Crystal, Case, Functional, Remark, Result
OH-terminated α-cristobalite SiO2(101) bearing 4.9 single Si–OH groups per square nanometer, "surface O atom (bonded to Si, and to Zr of the adsorbate; 0.2 Å below the adsorbate-free surface's top heavy atom) beside the adsorbed product of the step O-Zr(C5H5)(NMe2)2* + O3 → O-Zr(NMe2)2(C5H5O3)* (earlier: ZrCp(NMe2)3 binds at O-H and loses NMe2 as HNMe2), coverage 0.61 per nm²", PBEsol ΔSCF on r2SCAN+rVV10 geometries, "its lab check passed, but had no case like this; the product may have lower forms", BE(O 1s) relative to E_vac of the surface prior to adsorption (single-line experimental calibration) 536.39 eV; O 1s relative binding energy (substrate line set to zero) -1.55 eV
"Al2O3(0001) (α phase, clean surface)", "O atom (bonded to C, and to Al of the surface) of intact adsorbed COS, coverage 0.73 per nm²", HSE06 ΔSCF on r2SCAN+rVV10 geometries, "its lab check passed, but had no case like this", BE(O 1s) relative to E_vac of the surface prior to adsorption (single-line experimental calibration) 537.90 eV; O 1s relative binding energy (substrate line set to zero) 2.66 eV
hydroxyl-terminated wurtzite ZnO(0001) with bridging OH at a surface density of 5.6 nm⁻², "surface O atom (bonded to H and Zn, and to Hf of the adsorbate; donating an H bond to O; 0.5 Å above the adsorbate-free surface's top heavy atom; one of 2 alike) beside intact adsorbed HfCp(NMe2)3, coverage 0.92 per nm²", r2SCAN ΔSCF on r2SCAN+rVV10 geometries, "its lab check passed, but had no case like this; the slab has an unscreened polarization field; partly dissociated, with a bond stretched by over 18%; the slab's own field lowers the top's lines by roughly 0.2 eV against the substrate's; a bond of the surface opens", BE(O 1s) relative to E_vac of the surface prior to adsorption (single-line experimental calibration) 533.76 eV; O 1s relative binding energy (substrate line set to zero) 0.48 eV; initial-state term of ΔEB(O 1s) relative to the substrate line -0.39 eV
non-crystalline InGaZnO4 carrying 6.9 OH per nm² of surface, "surface O atom (bonded to H and Ga, and to Hf of the adsorbate; 0.9 Å below the adsorbate-free surface's top heavy atom) beside intact adsorbed Hf(NEtMe)4, coverage 0.43 per nm²", r2SCAN ΔSCF on r2SCAN+rVV10 geometries, "its lab check passed, but had no case like this; one small patch, and a learned potential made the glass; the surface is metastable, as it has a lower form; at best metastable, as a reacted form is lower", BE(O 1s) relative to E_vac of the surface prior to adsorption (single-line experimental calibration) 536.24 eV; O 1s relative binding energy (substrate line set to zero) 1.69 eV; initial-state term of ΔEB(O 1s) relative to the substrate line 0.54 eV; core-hole screening contribution to the O 1s BE shift relative to the substrate signal 1.15 eV
"hydroxylated monoclinic HfO2(-111), with 2.3 terminal OH and 2.3 bridging OH per nm²", "surface O atom (bonded to 3 Hf, and to Hf of the adsorbate; 1.3 Å below the adsorbate-free surface's top heavy atom) beside the adsorbed product of the step O-Hf(NMe2)3* + O → O-Hf(NMe2)2(NMeCH2)* + OH (earlier: Hf(NMe2)4 binds at O-H and loses NMe2 as HNMe2), coverage 0.76 per nm²", PBEsol ΔSCF on r2SCAN+rVV10 geometries, "its lab check passed, but had no case like this; the product may have lower forms", BE(O 1s) relative to E_vac of the surface prior to adsorption (single-line experimental calibration) 535.22 eV; O 1s relative binding energy (substrate line set to zero) -0.13 eV
bare β-Ga2O3(010), "O atom (in ClMoO2; bonded to Mo, and to Ga of the surface) of reacted MoO2Cl2 (split into ClMoO2 (on Ga and O) and Cl (on Ga)), coverage 0.73 per nm²", PBEsol ΔSCF on r2SCAN+rVV10 geometries, "its lab check passed, but had no case like this; the surface is metastable, as it has a lower form; other products may be lower", BE(O 1s) relative to E_vac of the surface prior to adsorption (single-line experimental calibration) 537.06 eV; O 1s relative binding energy (substrate line set to zero) 0.63 eV
hydroxyl-covered monoclinic ZrO2(001) with a bridging OH density of 7.5 × 10¹⁴ cm⁻², "O atom (in C2H3O2; bonded to C, and to Zr of the surface) of reacted acetic acid (split into C2H3O2 (on Zr) and H (on O)), coverage 0.93 per nm²", HSE06 ΔSCF on r2SCAN+rVV10 geometries, "its lab check passed, but had no case like this; other products may be lower", BE(O 1s) relative to E_vac of the surface prior to adsorption (single-line experimental calibration) 536.57 eV; O 1s relative binding energy (substrate line set to zero) 1.52 eV
anatase TiO2(001) hydroxylated to 4.7 terminal OH groups/nm², "O atom (in HI2OTi; bonded to H and Ti, and to Ti of the surface; donating an H bond to O) of the adsorbed product of the step O-TiI3* + H2O → O-TiI2(OH)* + HI (earlier: TiI4 binds at O-H and loses I as HI), coverage 0.78 per nm²", HSE06 ΔSCF on r2SCAN+rVV10 geometries, "its lab check passed, but had no case like this; the real surface's full reconstruction is left out; the product may have lower forms", BE(O 1s) relative to E_vac of the surface prior to adsorption (single-line experimental calibration) 536.54 eV; O 1s relative binding energy (substrate line set to zero) 0.79 eV